We ran r2SCAN+rVV10 on Mn2FeIr2CoAlGa (Pmm2, no. 25) (1 + 1 superlattice) (remark: doubtful: it includes the strain energy of another functional's geometry) and found that its formation energy from the elements is -0.43 eV atom⁻¹.